Simulation summary

When AcAsSe in P2_1/m is calculated with DFT-HSE06, the theoretical E_g is 0.91 eV.

When IrTe2I in Pca21 (start: r²SCAN) is calculated with G0W0 from r2SCAN, the minimum direct G0W0 band gap (r2SCAN starting point) is 1.51 eV and the energy difference between the lowest direct and fundamental quasiparticle gaps (G₀W₀, r²SCAN starting point) is 0.09 eV.

When HPC-bismuth oxide is calculated with DFT-PBE, the ΔH_f is -1.13 eV/atom. Measurements on Bi2O3 (monoclinic, P21/c) find a formation enthalpy of -574 kJ/mol, or -1.19 eV/atom (298 K).

We ran DFT-r2SCAN on KAs4O6Cl in P6/mmm and found that its ε_∞ (r2SCAN) is 3.53.

We ran DFT-r2SCAN on NaLaMgWO6 in C2/m and found that its D_calc is 6.44 g/cm³, its decomposition energy (negative if stable) is -22 meV/atom and its atomization energy per atom is 6.08 eV/atom.

When Lu4BiO4I in Cmmm is calculated with DFT-r2SCAN, the ΔH_f is -2.95 eV/atom.

We ran r2SCAN+U on MgAlCrO4 in P-4m2 and found that its E_AFM − E_FM at the same geometry is -32.6 meV per magnetic atom, its change in E_AFM − E_FM per 1% volume expansion is 2.63 meV per magnetic atom, its relative volume excess of the ferromagnetic state over the antiparallel spin state is 0.31 %, its ratio of local moment magnitudes in the ferromagnetic state to those in the antiferromagnetic state is 1.01, its relative decrease in the AFM stabilization energy for a 1% volume expansion is 8.1 % and its E(FM) − E(AFM) with both orders on one fixed structure is 33 meV per magnetic atom.

When He2NiFeF6 in P4/mmm is calculated with r2SCAN+U, the ΔH_f is -1.73 eV/atom.

We ran DFT-r2SCAN on NiPt in R-3m and found that its magnetic moment per atom is 0.57 μ_B/atom. In the lab, NiPt (disordered, Fm-3m) shows a saturation moment per atom of 0.25 μB (disordered, vibrating sample magnetometer).

We ran r2SCAN+rVV10 on RbNa2P in Pmmn and found that its magnetic moment per atom is 0.00 μ_B/atom.

When NaBa2NpO6 in Fm-3m is calculated with DD-r2SCANH with spin-orbit coupling, the theoretical E_g is 3.81 eV.

When Fe7PtN in I-4m2 is calculated with DFT-r2SCAN, the ΔH_f is -0.10 eV/atom.

When rock salt neptunium antimonide is calculated with DFT-PBE, the ΔH_f is -0.23 eV/atom.

When potassium plumbate in C2/m is calculated with r2SCAN+rVV10, the D_calc is 5.75 g/cm³, the decomposition energy (negative if stable) is -85 meV/atom and the atomization energy per atom is 3.71 eV/atom.

We ran r2SCAN0 on Cs2LiAlF6 in Fm-3m and found that its theoretical E_g^dir is 10.84 eV, its D_calc is 4.56 g/cm³ and its decomposition energy (negative if stable) is 83 meV/atom.

When silicon in P4_12_12 is calculated with PET-OMat, on slabs that it relaxed and DFT didn't, the Wulff-averaged surface energy from slabs optimized solely with a machine-learned force field is 1.29 J/m^2, the Wulff area fraction of the predominant crystal form, from slabs optimized solely with a machine-learned interatomic potential is 33 %, the flatness of the equilibrium crystal shape from slabs relaxed only with a machine-learned interatomic potential is 1, the elongation ratio of the Wulff construction (ML-potential-relaxed slabs, no DFT relaxation) is 1.03 and the sphericity Ψ of the Wulff construction from MLIP-relaxed slabs without DFT relaxation is 0.98.

When EuYTiO5 in P21/m is calculated with DFT-r2SCAN, the theoretical E_g^dir is 0.55 eV.

When Mg2AlTaN4 in P2/m is calculated with DFT-HSE06, the V/N is 9.8 Å3/atom.

When Fe2Co2Al in R-3m is calculated with DFT-r2SCAN, the E_AFM − E_FM at the same geometry is 206.3 meV per magnetic atom, the change in E_AFM − E_FM per 1% volume expansion is -1.39 meV per magnetic atom, the relative volume excess of the ferromagnetic state over the antiparallel spin state is -0.89 % and the ratio of local moment magnitudes in the ferromagnetic state to those in the antiferromagnetic state is 1.03.

When Th13Co8Au6Pb13 in R3 is calculated with DFT-r2SCAN, the ΔH_f is -0.43 eV/atom.

We ran DFT-r2SCAN on LuSc3Mn4Si4 in Pm and found that its ΔH_f is -0.67 eV/atom.

We ran r2SCAN+U on Na3Mn5O10 in C2/m and found that its magnetic moment per atom is 0.00 μ_B/atom.

We ran DFT-r2SCAN on Lu2Ni4InBi in P4/mmm and found that its ΔH_f is -0.34 eV/atom.

When Ra2AcTaO6 in I4/m is calculated with r2SCANh, the magnetic moment per atom is 0.00 μ_B/atom.